Bi5Te7 [C2/m, monoclinic], no spin by r2SCAN+rVV10 => ρ 6.39 g cm⁻³, E_coh 2.71 eV atom⁻¹, DOS(EF) 0.032 per eV per atom
Cs2PtSTe2 [P-1, triclinic], (0 0 1) slab, against: water by HSE06, as a correction to r2SCAN+rVV10 => HSE06-calculated ionization energy (IE) 3.48 eV, E_vac − EC (HSE06) 1.77 eV
BaPd5Si [P4/mmm, tetragonal] by r2SCAN => ρ 9.25 g cm⁻³, decomposition energy ΔEd (compound minus competing phases) 169 meV/atom, E_coh 4.34 eV atom⁻¹, DOS(EF) 0.18 per eV per atom
C3HfTa2 [P-3m1, trigonal], Cu in dilute solid solution by r2SCAN => ΔH_sol(Cu) 2.61 eV, solution energy of Cu at the solubility limit 2.61 eV, ΔV per Cu atom 8.8 Å3, enthalpy of solution at saturation relative to that from the pure element 0.00 eV
Ga2IrPd [Fm-3m, cubic] by r2SCAN => ΔEf -0.5 eV atom⁻¹
AcBa8O27Ta6Zn3 [P-31m, trigonal] by r2SCAN => ρ 8.18 g cm⁻³, decomposition energy ΔEd (compound minus competing phases) 30 meV/atom, E_coh 6.41 eV atom⁻¹, DOS(EF) 0.23 per eV per atom
C3Nb2Pb2Ta2 [P-3m1, trigonal] by r2SCAN => ρ 11.23 g cm⁻³, E_coh 6.82 eV atom⁻¹, DOS(EF) 0.301 per eV per atom
LaRh [Cmcm, orthorhombic] by r2SCAN => ρ 8.51 g cm⁻³, decomposition energy ΔEd (compound minus competing phases) 44 meV/atom, E_coh 5.45 eV atom⁻¹, DOS(EF) 0.34 per eV per atom
Bi6Ca3Pb3Te16 [C2/m, monoclinic] by r2SCAN+rVV10 => ΔEf -0.6 eV atom⁻¹
Ca2CsO10RbTa2Ti [P21, monoclinic] by r2SCAN => volume per atom 14 Å3/atom
cuprous aluminate [P41212, tetragonal] by HSE06 => computed energy gap 2.9 eV
Cr2Te4O11 [P21], (101) surface by r2SCAN => IP 5.1 eV
SSeTi3 [P4/nmm, tetragonal] by r2SCAN+D4 => ΔEf -1.2 eV atom⁻¹
AsCsGePd2 [P21/m, monoclinic] by r2SCAN => compression modulus 35 GPa
AlNSiTe2 [P3m1, trigonal] by r2SCAN+rVV10 => volume per atom 26 Å3/atom
h-boron nitride [P63/mmc, hexagonal] by HSE06+D3 => ΔEf -1.4 eV atom⁻¹; vs lab value: formation enthalpy = -60.2 kcal/mol (hexagonal, 298 K, fluorine combustion calorimetry)
Al9Mn3Y2 [Cmcm, orthorhombic], (1 0 1) slab by r2SCAN => γ_surf 1.6 J m-2
CaGa2Rh3 [P6/mmm, hexagonal] by r2SCAN => net magnetization 0.0 μB/atom
AlCo6Ga7Ir4Zn2 [C2/m, monoclinic], (1 1 1) slab by PBEsol => γ_surf 2.2 J m-2
Ti3P2SI [P3m1] by HSE06 => computed energy gap 0.0 eV
As3CoMn2 [P63/mmc, hexagonal], (10-13) slab, slab: large by RPBE => DFT-RPBE adsorption energy E_ads of H -0.20 eV, DFT-RPBE adsorption energy E_ads of S -0.79 eV, RPBE adsorption energy difference E_ads(H) − E_ads(S) 0.59 eV
Ga3O12V2Y3 [Ia-3d, cubic], neutral gallium vacancy by r2SCAN => total magnetic moment difference (cell with one vacancy minus perfect cell) -3 μB
KLi2VTe4 [I-42m] by r2SCAN+rVV10 => net magnetization 0.0 μB/atom
tricalcium tungstate [R3, rhombohedral] by r2SCAN+U => ρ 4.98 g cm⁻³, decomposition energy ΔEd (compound minus competing phases) 30 meV/atom